According to HSE06, a substitutional phosphorus impurity at the sulfur site (P_S) in ScInS₂ (P6₃/mmc, hexagonal) (on 1 of 16 sublattice sites) (remark: doubtful: the cells may differ in a second way, such as a distortion that only some of them made, so their differences needn't come from the stated change) has a theoretical max. energy gap near EF of 1.140 eV and a theoretical energy separation between the highest filled and lowest empty states of 0.000 eV.